Within r²SCAN, fluorite CoSi$_2$ Σ11 (113)[1$\bar{1}$0] STGB containing Mo substituted for Co (areal solute density 1.07 atoms/nm²) (remark: not checked against measurements) is found to have an E$_{seg}$ (best site, relative to the matching site in bulk CoSi$_2$, negative if bound) of -2.19 eV.